Computed values

crystal, case, method, remark, result
F/AlN(0001) at θ = 0.75 F per surface Al, "surface F atom (bonded to Al, and to In of the adsorbate; 0.1 Å below the adsorbate-free surface's top heavy atom; one of 2 alike) beside reacted InMe3 (split into C2H6In (on Al and F) and CH3 (on Al)), adsorbed at a surface density of 1.00 × 10¹⁴ per cm²", HSE06 ΔSCF on r2SCAN+rVV10 geometries, "its lab check passed, but had no case like this; the slab has an unscreened polarization field; the slab's own field lowers the top's lines by roughly 0.55 eV against the substrate's; other products may be lower", "core-level F 1s binding energy (from the vacuum level of the adsorbate-free surface, calibrated to one measured line) 691.79 eV"
pristine InP(110), "F atom (bonded to Mo; one of 6 alike) of intact adsorbed MoF6, adsorbed at a surface density of 0.68 × 10¹⁴ per cm²", r2SCAN ΔSCF on r2SCAN+rVV10 geometries, "its lab check passed, but had no case like this; less sure, as electrons probably drifted into a level that the hole pulls down", "core-level F 1s binding energy (from the vacuum level of the adsorbate-free surface, calibrated to one measured line) 689.31 eV"
"HfO2(001) (monoclinic, fluorinated, bridging F: 7.6 nm⁻²)", "F atom (in F5Mo; bonded to Mo, and to Hf of the surface) of reacted MoF6 (split into F5Mo (on Hf and O) and F (on Hf)), adsorbed at a surface density of 0.95 × 10¹⁴ per cm²", HSE06 ΔSCF on r2SCAN+rVV10 geometries, "its lab check passed, but had no case like this; one of several forms of this termination; the surface is metastable, as it has a lower form; other products may be lower", "core-level F 1s binding energy (from the vacuum level of the adsorbate-free surface, calibrated to one measured line) 691.76 eV"
"p(2×1)-O/W(110) (0.5 ML, threefold hollow)", "F atom (in F5Mo; bonded to Mo, and to W of the surface; one of 2 alike) of reacted MoF6 (split into F5Mo (on O and W) and F (on W)), adsorbed at a surface density of 0.88 × 10¹⁴ per cm²", RPBE ΔSCF on r2SCAN+rVV10 geometries, "its lab check passed, but had no case like this; other products may be lower", "core-level F 1s binding energy (from the Fermi level, calibrated to one measured line) 684.48 eV"